| Compound | System | Method | Remark | Reaction energy before product desorption, relative to the separated reactants [eV] | Reaction energy between isolated reactants and isolated products [eV] | Byproduct desorption energy, E_des [eV] |
|---|---|---|---|---|---|---|
| non-crystalline HfO₂ with 6.7 surface OH groups per square nanometer | reaction O-H* + SiH3Cl → O-SiH3* + HCl, slab cell with a surface area of 1.19 nm² | rev-vdW-DF2//r2SCAN+rVV10 | not checked against measurements; one patch of a glass that a learned potential made; other bonds change too | -0.40 | -0.08 | 0.33 |